Ru$_2$NiCu$_5$ [P3m1, trigonal] was studied in DFT (PBEsol) (remark: without LO-TO splitting), where its top zone-centre optical mode equals 284 cm⁻¹.

Within r²SCAN+D3(BJ)+SOC, Ca$_2$Pt$_3$PdGe$_4$ [P$\bar{4}$m2, tetragonal] is found to have an electronic DOS in a window of about ±0.4 eV centered on the Fermi energy of 0.423 states/eV per atom.

Au substituting for Pt in Hf2PtNiSi2 [R3m] (1 in 4) was studied in DFT (LDA) (remark: doubtful: it includes the strain energy of another functional's geometry), where its substitutional energy equals 1.9 eV.

Within HISS, the K$_2$AuCoO$_4$(010) surface [Amm2, orthorhombic] (d$_{slab}$ = 8.8 Å) is found to have an ionization energy of 5.4 eV.

Within DFT (r2SCAN), Ga2AlInAs3Sb [Cm] is found to have a calculated electronic band gap of 0.5 eV.

Within OFR2, a $\mathrm{B_{C}}$ center in dititanium carbide [I4$_1$/amd, tetragonal] (1/8 substitution) is found to have an electronic DOS in a window of about ±0.4 eV centered on the Fermi energy of 0.568 states/eV per atom.

Rb$_3$K$_3$Pd$_3$SiC$_5$ [P31m, trigonal] (two solute atoms near each other) was studied in mBEEF (remark: doubtful: it includes the strain energy of another functional's geometry), where its pair interaction energy E$_{int}$ (negative values indicate attraction) equals -0.745 eV.

A neutral $\mathrm{V_{Al}}$ center (next to 4 Sb) in Ga$_5$Al$_2$As$_2$Sb$_5$ [P1, triclinic] (pure-element reservoirs, 28-atom supercell) was studied in DFT (PBEsol) (remark: doubtful), where its energy of formation equals 1.9 eV.